Computed values

compound & system & functional & remark & energy of mixing from SiP and SiAs as such sheets [meV/atom] \\
\hline
Si6As5P & 2D slab & DFT-HSE06 & doubtful: it includes the strain energy of another functional's geometry & 2.942 \\
Si3AsP2 & 2D slab & DFT-HSE06 & doubtful: it includes the strain energy of another functional's geometry & 4.833 \\